DFT results

Compound; Case; Functional; Remark; Result
Si(111), with one H on each top Si atom; etch step (*Si)SiBr3 + HCl(g) → *SiH + SiBr3Cl(g) (HCl breaking the last Si-Si back bond), 1.15 nm² cell; r2SCAN+rVV10; not checked against measurements; "E_ads = E(surface + reactant) − E(surface) − E(reactant) -0.21 eV; energy of the separated products relative to the separated reactants -0.45 eV; reaction energy ΔEr (free reactants to adsorbed products, desorption excluded) -0.67 eV; E_des of the gaseous product 0.22 eV"
a-SiO2 with 4.1 Si-CH3 groups/nm²; etch step (*O)3Si(CH3) + HCl(g) → (*O)3SiCl + CH4(g) (HCl replacing CH3), Si site with initial Si-O bond lengths of 1.61, 1.64 and 1.66 Å and Si-C of 1.84 Å, cleavage of the 1.84 Å bond, 1.45 nm² surface cell; HSE06-D3(BJ)//r2SCAN+rVV10 with a ωB97M-V cluster correction; "not checked against measurements; one patch of a glass that a learned potential made; one site of one small amorphous model"; E_ads = E(surface + reactant) − E(surface) − E(reactant) -0.37 eV